Computed values

We ran PBEsol on Li substituting for Ni in L11 NiCu [R-3m] (6.25% Li) (remark: doubtful) and found that its density of states within about 0.4 eV of the Fermi level is 0.862 states/eV per atom, its spin polarisation near the Fermi level is -15.19 %, its net spin moment of the cell is 2.176 μB and its largest spin moment on one atom is 0.187 μB.
When AlB2-type hafnium diboride is calculated with MS2, the density of states within about 0.4 eV of the Fermi level is 0.089 states/eV per atom.
When a neutral tin vacancy in ZnSnBi$_2$ [R3m, rhombohedral] (supercell of 28 atoms) is calculated with PBE, the density of states within about 0.4 eV of the Fermi level is 0.375 states/eV per atom.
When Ti$_2$HfCN$_2$ [Immm, orthorhombic] (ε$_{biaxial}$ = -0.8%, strain plane (100) in the ordered-cell basis) is calculated with PBEsol, the density of states within about 0.4 eV of the Fermi level is 0.318 states/eV per atom.
When HfNb$_3$O$_8$ [Pmmm, orthorhombic] is calculated with PBE, the density of states within about 0.4 eV of the Fermi level is 0.446 states/eV per atom.
When InLiO [P4/mmm, tetragonal] is calculated with r²SCAN, the density of states within about 0.4 eV of the Fermi level is 0.138 states/eV per atom.
When arsenic at the silicon position in manganese disilicide (MnSi$_2$) [I4/mcm, tetragonal] (1 in every 16 substituted) is calculated with r²SCAN+rVV10, the density of states within about 0.4 eV of the Fermi level is 0.562 states/eV per atom.
When MoW$_2$C$_3$ [R32, rhombohedral] is calculated with r²SCAN, the density of states within about 0.4 eV of the Fermi level is 0.161 states/eV per atom.
When nitrogen at the carbon position in Hf$_2$CH [R$\bar{3}$m, rhombohedral] (1 in every 7 substituted) is calculated with PBEsol, the density of states within about 0.4 eV of the Fermi level is 0.446 states/eV per atom.
We ran BLYP on hexagonal trinickel nitride and found that its density of states within about 0.4 eV of the Fermi level is 0.656 states/eV per atom.
When Ru$_4$IrCu$_3$Al$_6$ [Amm2, orthorhombic] is calculated with rSCAN, the density of states within about 0.4 eV of the Fermi level is 0.456 states/eV per atom.
When a neutral nitrogen vacancy in TaMoN$_2$ [P$\bar{3}$m1, trigonal] (supercell of 36 atoms) is calculated with BLYP, the density of states within about 0.4 eV of the Fermi level is 0.399 states/eV per atom.